Calculated properties

Q: What does GGA-PBEsol give for NaMn2CrO6 in C2/c?
A: The ΔEf is -1.9 eV per atom.